Q: What does r²SCAN give for a knocked-on silicon atom in SiO2 (α-quartz phase, one run, 29.7 eV primary knock-on atom with 4 bonds to O, 180 atoms, T = 0 K, initial velocity along [-0.76 1 -0.24 0.7] at 9° to one of its bond vectors, aimed 0.2 Å off the O atom 1.6 Å ahead) (remark: not checked against measurements)?
A: The maximum potential energy along the trajectory relative to the perfect crystal is 22.04 eV.

Q: What does r2SCAN+rVV10 give for one N2 molecule in amorphous fluorinated silicon oxide (SiOF) with 7 at.% fluorine (simulation cell Si36F8O68) (min.-energy site, 1 cell, d(center–nearest atom) = 3.11 Å in pristine glass, min. contact d(N···F) = 3.07 Å) (remark: not checked against measurements; the glass is a bond-switching model)?
A: The E_sol (vs. free gas, < 0 if bound) is -0.30 eV and the zero-point energy (ZPE) contribution to the energy of solution is 0.02 eV.

Task: estimate the PBE0-D3(BJ)//ωB97X-D3(BJ) result for the gas-phase ion-pair formation e⁻ + SnMeCl → SnMe⁺ + Cl⁻ + e⁻ (remark: not checked against measurements).
Answer: thermodynamic energy threshold E_thr at 0 K 7.24 eV

Q: What does GGA-PBEsol give for W_4 on TiN(111) whose next N layer is fully replaced by O (best structure from the search, no reaction with the substrate) (remark: the same calculation in r2SCAN+rVV10 missed its lab check; an idealized termination)?
A: The Eb = [n E_adatom/slab − E_cluster/slab − (n − 1) E_slab]/n is 0.72 eV, the ΔE per atom relative to bulk metal is 3.38 eV and the cluster binding energy per atom with respect to atoms in vacuum (> 0 if bound) is 5.76 eV.